Simulation summary

Nb2WCN2 [P3m1, trigonal], neutral carbon vacancy defect, 24-atom supercell
functional: DFT (PBE)
density of states within about 0.4 eV of the Fermi level: 0.363 states/eV per atom